We ran DFT (r2SCAN) on C on Si's site next to interstitial Cu in alpha-quartz SiO2 (P3221) (charge +2, C1 symmetry, local vibrational mode: the highest of 2) (remark: its lab check passed, but had no case like this) and found that its harmonic wavenumber is 1538 cm-1, its harmonic wavenumber (¹³C in place of ¹²C at the defect's C) is 1499 cm-1 and its harmonic wavenumber (¹⁸O in place of ¹⁶O at an O 1.27 Å from the defect's C) is 1521 cm-1.
When the band of the bend of SiH bonded to C and two Si (the lower in wavenumber of 2 such; one mode per cell) at the reacting site after the step SiH4(g) → SiH3* + H* (at the two atoms of one dimer (bare Si and bare C)) on adsorbate-free Si(001)-(2x1) (cell area 2.4 nm²) is calculated with rev-vdW-DF2 (remark: the product may have lower forms), the harmonic wavenumber is 586 cm-1.